Simulation summary

m-ZrO2, Y-on-Zr substitution neighboring a Hf-on-Zr substitution (YZr–HfZr), charge +1, spin 1, about C1 symmetry, nucleus: Zr with 7 O at 2.09 to 2.18 Å, 2.18 Å from the atom with the most spin / DD-PBE0 on HSE06 geometries (remark: the isotropic part is numerically unsure by about 3 MHz; the isotropic part lacks core polarization) / isotropic ⁹¹Zr hyperfine coupling a 12.0 MHz